With DFT-PBEsol, we obtain for the (11-20) surface of CdGa2O4 [R3m] a valence band maximum below the vacuum level of 6.12 eV. Calculations on the (010) face of orthorhombic CsDyCdTe3 [Cmcm, #63] with r2SCAN+rVV10 (remark: 4f levels left out) yield a valence band maximum below the vacuum level of 2.86 eV. Calculations on the (001) face of orthorhombic Rb2SnCl2F2 [Pnma, #62] with r2SCAN+rVV10 yield a valence band maximum below the vacuum level of 5.34 eV. With DFT-r2SCAN, we obtain for the (131) face of monoclinic Li2ZnNi2TiO6 [C2/m, #12] a valence band maximum below the vacuum level of 4.91 eV. Calculations on the (001) face of tetragonal V2O5 [P4/n, #85] with DFT-r2SCAN yield a valence band maximum below the vacuum level of 8.50 eV. With DFT-r2SCAN, we obtain for the (01-12) face of trigonal YTiTaO6 [P-3, #147] a valence band maximum below the vacuum level of 7.38 eV. Calculations on the (11-28) face of hexagonal MgTe [P6_3/mmc, #194] with r2SCAN+rVV10 yield a valence band maximum below the vacuum level of 5.21 eV. Calculations on the (100) face of tetragonal Ba2CaWO6 [I4/m, #87] with r2SCAN+U yield a valence band maximum below the vacuum level of 5.34 eV.